We ran HSE06 on L12 TiAl3(111) (film 6.8 angstroms in thickness) and found that its work function is 4.54 eV.
When MoCr3Rh4(100) (I4/mmm) (film 3.7 angstroms in thickness) is calculated with PBEsol (remark: not the ground state; doubtful: the run may have ended in a false, metastable or unconverged electronic or spin state), the spin polarisation near the Fermi level is 36.32 %.
We ran r²SCAN on CoNi3Cu3 (R3m) and found that its net magnetic moment is 0.55 μB per atom.
We ran LDA+U on VGaO3(010) (Cmcm) (film 12.1 angstroms in thickness) (remark: not the ground state) and found that its largest spin moment on one atom is 1.875 μB.
We ran r²SCAN on Mg4AuZn3 (R-3m) and found that its formation energy is -0.22 eV per atom.
We ran HISS on Ir8Cu2Al5Ga (Amm2) (remark: doubtful: it includes the strain energy of another functional's geometry) and found that its energy of mixing from Ir4CuGa3 and Ir4CuAl3 in the I4/mmm structure is 3.168 meV/atom.
When a Cu substitutional on Ga (Cu_{Ga}) in Mn2Ir2Co2GaSi (P-4m2) (substituted fraction x = 1/4) is calculated with r²SCAN+rVV10, the substitution energy is 1.71 eV.
We ran LDA on Au2CuAgS8 (P2) (remark: doubtful: it includes the strain energy of another functional's geometry) and found that its energy of mixing from AuAgS4 and AuCuS4 in the P2/c structure is 13.91 meV/atom.
When the (101) surface of LaNbO4 (I41/a) (4.9 Å film) is calculated with r²SCAN, the electron affinity is 2.14 eV.
We ran PBEsol on La3Ti2N6 (I4/mmm) and found that its elastic constant C33 is 279.9 GPa, its elastic constant C44 is 74.98 GPa, its Poisson's ratio (Hill average) is 0.300, its longitudinal speed of sound in a polycrystal is 6.508 km/s, its transverse speed of sound in a polycrystal is 3.479 km/s and its elastic Debye temperature is 478.1 K.
We ran MACE-MPA-0 (machine-learned potential) on MnGa3 (P42/mnm) and found that its volume is 16.7 Å³ per atom.
When BaIn2Ga2 (I4/mmm) is calculated with MACE-MPA-0 (machine-learned potential), the formation energy is -0.41 eV per atom.
We ran r²SCAN on CdInPS(11-20) (R3m) (film 8.3 angstroms in thickness) and found that its ionization potential is 5.87 eV.
We ran HSE06 on a Mo substitutional on Ti (Mo_{Ti}) in TiPd2Au4 (C2/m) (substituted fraction x = 1/4) and found that its density of states within about 0.4 eV of the Fermi level is 0.331 states/eV per atom.
We ran TASK on Sr2CaZn9 (C2/m) and found that its density of states within about 0.4 eV of the Fermi level is 0.389 states/eV per atom.
We ran HSE06 on W(311) (Pm-3n) (film 4.4 angstroms in thickness) and found that its work function is 4.26 eV. Measurements on W (Im-3m) find a work function of 4.55 eV ((311) face, 300 K, thermionic electron beam method).